compound, system, theory, remark, molecular adsorption energy (negative if bound) [eV]
methyl-functionalized amorphous SiO2 (model of SiOCH) with 2.8 Si-CH3/nm² and 1.4 OH/nm², "hexafluoroacetylacetone (enol) adsorbed, surface cell area 1.45 nm²", r2SCAN+rVV10, not checked against measurements; one patch of a glass that a learned potential made; the slab may have a lower form, -0.86
bare Ru(0001) surface, "(2,4-dimethylpentadienyl)(ethylcyclopentadienyl)ruthenium adsorbed on a full inhibitor layer of butanethiol (bound by BuSH → C4H9S* + ½ H2; 5.7 per nm²), less one molecule per cell,, surface cell area 1.57 nm²", optB88-vdW//r2SCAN+rVV10, not checked against measurements, -0.82